Calculated properties

crystal, space group, case, theory, result
Ga2In2N3As, R3m, "zinc replacing indium (4-fold site), 1 in 8", PBEsol, density of states within about 0.4 eV of the Fermi energy 0.070 states/eV per atom
hexagonal close-packed nickel, -, "substitutional iridium, 6.25% Ir", AM05, density of states within about 0.4 eV of the Fermi energy 1.646 states/eV per atom; spin polarization ratio near the Fermi energy -56.63 %; total spin moment per cell 9.818 Bohr magnetons; maximum atom-resolved spin moment 0.682 Bohr magnetons
211 MAX phase AlNb2C, -, -, optB88-vdW, density of states within about 0.4 eV of the Fermi energy 0.370 states/eV per atom
Pt3Mg, Pm-3m, "neutral platinum vacancy, 32-atom cell", PBEsol, density of states within about 0.4 eV of the Fermi energy 0.769 states/eV per atom
WMo8Pt3, P2/m, "neutral Mo vacancy (site 4 of 5), 24-atom cell", PBEsol, density of states within about 0.4 eV of the Fermi energy 0.891 states/eV per atom
Ge7C, Pmm2, "manganese replacing germanium (site 1 of 5), 1 in 56", r2SCAN+rVV10, density of states within about 0.4 eV of the Fermi energy 0.084 states/eV per atom; spin polarization ratio near the Fermi energy 21.47 %; total spin moment per cell 3.4 Bohr magnetons; maximum atom-resolved spin moment 3.700 Bohr magnetons
Nb3Ta2C4, C2/m, "neutral tantalum-on-niobium antisite (6-fold site), 27-atom cell", r2SCAN, density of states within about 0.4 eV of the Fermi energy 0.313 states/eV per atom
L12 Rh3Ta, -, "yttrium replacing tantalum, 1 in 8", HSE06, density of states within about 0.4 eV of the Fermi energy 0.403 states/eV per atom
BiSnAu3In4, P3m1, -, OFR2, density of states within about 0.4 eV of the Fermi energy 0.366 states/eV per atom
CuPt4La2Si3, C222, "ruthenium replacing platinum (site 1 of 3), 1 in 12", HSE06, density of states within about 0.4 eV of the Fermi energy 0.360 states/eV per atom
Ti4CaO8, R-3m, "nitrogen replacing oxygen (site 2 of 2), 12.5% N", r2SCAN, density of states within about 0.4 eV of the Fermi energy 0.420 states/eV per atom
Y2Pd5Cu5, Pmmm, "Pt substituting for Pd (next to 4 Cu, 5 Pd and 3 Y), 1 in 10", r2SCAN+rVV10, density of states within about 0.4 eV of the Fermi energy 0.309 states/eV per atom